{"compound": "Os", "space_group": "P63/mmc, no. 194", "system": "N interstitial defect (N_i), most stable position, N coordination: 4 Os", "method": "r²SCAN", "shortest N-Os distance [Å]": 1.87, "distance of N from the nearest ideal Os site [Å]": 1.51}